First-principles data

Formula	Case	Functional	Remark	Δ(E_vac − E_VBM) relative to the bare film (bulk VBM, mean of the two faces) [eV]
substrate-free HfO2 film with a thickness of 8 cation layers, cut parallel to the (101) plane of the polar Pca21 crystal	polar axis c, with 3 × (O replaced by 2 F) on each face per 36 Å² cell	r2SCAN+rVV10	not checked against measurements; the bare film is only metastable; it may have no barrier to the lower form; only metastable	2.89